DFT results

Compound & Symmetry & Method & Atomic volume [Å³/atom] \\
\hline
Na2SrNpBr8 & P2/m & r2SCAN+rVV10 & 33.5 \\
Y5NiIn2 & Pbam & r2SCAN meta-GGA & 26.8 \\
Ni2Ir2Cu & P-1 & r2SCAN meta-GGA & 12.3 \\
TaMnRuIr & #216 & r2SCAN meta-GGA & 15.0 \\
Ta3Mo & #129 & r2SCAN meta-GGA & 17.3 \\
Er3AmS6 & #11 & r2SCAN meta-GGA & 22.9 \\
Ba3Al(BO3)3 & #148 & r2SCAN meta-GGA & 12.9 \\
NbNi2Pd & #59 & r2SCAN meta-GGA & 13.2 \\
MnSnTe2 & #166 & r2SCAN+rVV10 & 28.1 \\
LaCeH2Se2 & #187 & r2SCAN meta-GGA & 19.4 \\
C10H24AlNO & #2 & r2SCAN+rVV10 & 7.9 \\
RbTl2UBr8 & #10 & r2SCAN+rVV10 & 37.4 \\
ZrPd2Ag & #59 & r2SCAN meta-GGA & 16.8 \\
HgMn4PaS8 & R3m & r2SCAN meta-GGA & 21.4 \\
Sr5YZn6 & #65 & r2SCAN meta-GGA & 27.9 \\
HoPtIn & P-62m & r2SCAN meta-GGA & 21.3 \\